DFT results

| Crystal | Symmetry | System | Method | Result |
|---|---|---|---|---|
| monoclinic Pb2SrO2Cl2 | C2/m | - | HSE06+D3 | calculated min. direct gap 3.45 eV; mass per unit volume 6.18 g cm⁻³; ΔE vs. competing phases 33 meV atom⁻¹ |
| scheelite-type RbTcO4 | I41/a | F on O's site | the study of a defect in HSE06 (on r2SCAN's structures) | distance of the deepest charge transition level from the closer band edge, calculated with HSE06 2.02 eV; dopant donor ionisation energy from the conduction-band edge calculated with HSE06 2.02 eV |
| tetragonal SnZn2S4(112) slab | I-4 | - | r2SCAN+rVV10 | surface energy per unit area 0.71 J/m^2 |
| tetragonal MgAg2F4 | I4/mmm | - | r2SCAN meta-GGA | hole effective mass in the heaviest direction 28.61 m₀; VB1–VB2 splitting at the VBM 0.08 eV; minimum energy separation to the next conduction band for states near the CBM 3.94 eV; minimum VB1–VB2 splitting over states near the VBM 0.02 eV |
| Ge: germanium with 2 C and 1 N added, and 4 Ge removed, in charge state −1, structure fd7cac | - | - | PBEsol | energy relative to the starting structure -0.33 eV |
| orthorhombic Pt2Mg | Pnma | - | r2SCAN meta-GGA | calculated electronic band gap 0.00 eV |
| Al/Al(100) (T = 150 K, F = 0.1 ML/s) | - | - | PBE hop and exchange barriers with kinetic Monte Carlo | atoms entering the seed layer via the exchange mechanism 0.0 % |
| tetragonal ordered Ge0.5Si0.5O2 | I4_1md | - | r2SCAN meta-GGA | stabilisation energy of the self-trapped hole relative to the delocalised hole 0.06 eV; self-trapped hole level depth 0.91 eV |
| tetragonal PtCs2I4 | P4/mmm | - | HSE06 hybrid DFT | calculated electronic band gap 2.42 eV |
| WS2: monolayer WS2 with 3 S removed, structure dc4d03 | - | - | PBEsol | energy relative to the starting structure 0.22 eV |
| tetragonal AlKTe2 | I4/mcm | Sb incorporated on the Te sublattice | the study of a defect (r2SCAN+rVV10, against HSE06's band edges) | ΔHf of the defect at EF = E_VBM + Eg/2 in its most favorable growth limit 1.08 eV |
| tetragonal PdCs2H4 | P4_2/mnm | - | r2SCAN+rVV10 | mass per unit volume 3.79 g cm⁻³; ΔE vs. competing phases -23 meV atom⁻¹; energy of cohesion 2.54 eV per atom |